Simulation summary

Q: What does rev-vdW-DF2 give for atomic H adsorbed on Al/Ni-terminated NiAl(110) precovered with 0.6 Ni(Cp) per nm² (1.64 nm² cell)?
A: The minimum bond length from adsorbed-species hydrogen to surface nickel is 1.70 angstrom and the minimum bond length from adsorbed-species hydrogen to surface aluminum is 1.98 angstrom.

Q: What does r2SCAN+rVV10 give for SiH₃(NiPr₂) on an otherwise clean Ni(111) surface (adsorbed without dissociation, 1.20/nm²) (remark: at best metastable, as a reacted form is lower in r2SCAN+rVV10)?
A: The min. d(H–Ni), adsorbate H to surface Ni is 1.90 angstrom, the largest C-H bond length change upon adsorption is 0.054 angstrom, the largest C-N bond length change upon adsorption is -0.024 angstrom and the largest Si-N bond length change upon adsorption is 0.022 angstrom.